{"formula": "amorphous InGaZnO_x (In/Ga/Zn molar ratio 3/2/1)", "case": "O atom (bonded to 3 Ga; 3.88 Å from the defect) at interstitial H (charge -1; as a hydroxyl; nearest metals Ga at 2.4 Å, In at 2.8 Å, In at 3.0 Å, In at 3.2 Å and Ga at 3.2 Å)", "xc": "HSE06 on r²SCAN geometries", "remark": "such values missed their lab check; a learned potential made the glass; it may ionize in a larger cell; metals trap two of the electrons, and in HSE06 such forms are almost never as stable as charge +1; includes a lasting rearrangement of the glass", "¹⁷O QCC (C_Q) [MHz]": 5.22}
{"formula": "rocksalt MgO", "case": "rhenium at the magnesium position, 1E20 defects/cc, defect charge -1, free-carrier scattering off", "xc": "PBEsol (partly with r²SCAN force constants) + T-matrix and Boltzmann transport", "remark": "the same calculation in r2SCAN missed its lab check on dopants that give free carriers; the defect's scattering is probably a little low", "phonon thermal conductivity k_ph at 300 K for a Casimir length of 20 nm [W/m·K]": 15.2, "phonon thermal conductivity k_ph at 300 K for a Casimir length of 100 nm [W/m·K]": 21.4, "phonon thermal conductivity k_ph at 300 K for a Casimir length of 1000 nm [W/m·K]": 26.5}
{"formula": "ZrSiO4", "sg": "I41/amd", "case": "interstitial H next to interstitial H, charge +1, spin 1/2, about C1 symmetry, nucleus: H with 1 O at 0.99 Å, part of the defect, 2.91 Å from the atom with the most spin", "xc": "PBEsol on HSE06 geometries", "remark": "this charge is never the stable one", "A_iso(¹H) [MHz]": 4.11, "¹H dipolar hyperfine coupling T (A∥ = a_iso + 2T) [MHz]": 1.67, "spin density integrated over the atom's Voronoi cell [electrons]": 0.004}
{"formula": "extra O atom at an interstitial site near the amorphous Al₂O₃/amorphous In₃GaZn₂O₈ interface", "case": "2.5 Å into the amorphous In3GaZn2O8 from interface 2, bonded to 1 Ga + 2 In + 1 Zn at charge +1, bonded to 3 In + 1 Zn at charge -2, Fermi level at the VBM of amorphous In3GaZn2O8, against O2 molecules", "xc": "DFT (r2SCAN)", "remark": "one site in one model; not converged with the cell's size; not checked against measurements", "formation energy of the -1 charge state [eV]": 2.43}
{"formula": "rock salt-type GaN:Li,Hf (2.08% Li, 4.17% Hf, relative to all cations)", "case": "cell and ions relaxed to zero stress, single Ga₄₅Hf₂LiN₄₈ SQS cell", "xc": "r²SCAN+rVV10", "remark": "not checked against measurements", "lattice constant a [Å]": 4.231}
{"formula": "thermal ALD of Al₃Ti on Al-terminated Al₃Ti(110) using Ti(CH₃)Cl₃ and then AlH(CH₃)₂", "case": "doses: 10 Pa for 2 s then 100 Pa for 10 s, with 5 s purges", "xc": "a mean-field microkinetic model on RPBE//rev-vdW-DF2 (worse than guessing on published processes)", "remark": "this model missed its lab check; growth from the precursor alone may be false; the model has no sink for the precursor's carbon, so any that stays limits growth; saturation is unsure, as dense layers rebuild the surface; the cycles deposit an excess of the co-reactant's metal, off the film's composition, with solid C favoured; the co-reactant alone keeps depositing its own metal", "net areal density of Al atoms added per cycle at 100 °C [atoms/nm²]": 530, "net areal density of Ti atoms added per cycle at 100 °C [atoms/nm²]": 0.35}
{"formula": "SiBr₂CH₃(ads) → CH₃(ads) + SiBr₂(ads) on HfSi(210) (Si termination, cell axes b < c < a)", "xc": "r²SCAN+rVV10//rev-vdW-DF2", "remark": "not checked against measurements", "Δ_rE for separately adsorbed species [eV]": 0.88}
{"formula": "interstitial C near the interface of amorphous Al2O3 on amorphous InGaZn4O7", "case": "2.0 Å into the amorphous Al2O3 from interface 2, bonded to 1 Al + 2 O at charge +2, bonded to 2 Al + 1 O at charge 0, Fermi level at the VBM of amorphous InGaZn4O7, against graphite", "xc": "hybrid DFT (HSE06)", "remark": "one site in one model; includes a wider rearrangement of the stack; not converged with the cell's size; not checked against measurements", "formation energy of the +2 charge state [eV]": -1.34}
{"formula": "Si-I", "case": "defect pair of substitutional tellurium and substitutional carbon, charge +1, spin 1/2, about C3v symmetry, nucleus: Si with 4 Si at 2.35 to 2.36 Å, 5.51 Å from the atom with the most spin, mean of 3 alike", "xc": "hybrid DFT (HSE06)", "remark": "sensitive to the k-mesh; the isotropic part lacks core polarization", "smallest-magnitude principal value of the ²⁹Si hyperfine tensor [MHz]": -9.31, "intermediate-magnitude principal value of the ²⁹Si hyperfine tensor [MHz]": -9.69, "largest-magnitude principal component of A(²⁹Si) [MHz]": -14.5}
{"formula": "hexagonal GaN", "case": "defect pair of magnesium at the gallium position and indium at the gallium position, defect charge 0, electron spin 1/2, point symmetry ~C1", "xc": "PBEsol on HSE06 geometries", "remark": "may not be the lowest state of this charge; the cell is far too small for this state; not a gapped ground state in this method; sensitive to the k-mesh", "total spin population on the Ga atoms [electrons]": 0.01, "total spin population on the In atoms [electrons]": 0.00, "total spin population on the Mg atoms [electrons]": 0.00, "total spin population on the N atoms [electrons]": 0.99}
{"formula": "amorphous Ga-Zn oxide (Ga:Zn = 5:1)", "case": "Ga atom (with a share of the trapped electrons; neighbours O at 1.84, 1.89 and 1.93 Å; nearest metal Ga at 2.39 Å; 2.46 Å from the defect) at an O vacancy holding one H (charge -1; as H on metal; the missing O was bonded to 3 Ga; nearest metals Ga at 1.9 Å, Ga at 2.0 Å, Ga at 2.5 Å, Ga at 2.9 Å and Zn at 3.0 Å)", "xc": "HSE06 ΔSCF on r²SCAN geometries", "remark": "not checked against measurements; a learned potential made the glass; metals trap two of the electrons; includes a lasting rearrangement of the glass; without the cell's charged background, about 0.2 eV higher per unit of positive charge", "Ga 2p core-level binding energy shift relative to the Ga average in the defect-free film [eV]": -0.98}
{"formula": "rutile (TiO₂)", "case": "osmium at the titanium position, charge +3, spin 1/2, about D2h symmetry", "xc": "r²SCAN on HSE06 geometries", "total spin population on the O atoms [electrons]": 0.29, "total spin population on the Os atoms [electrons]": 0.64, "total spin population on the Ti atoms [electrons]": 0.07}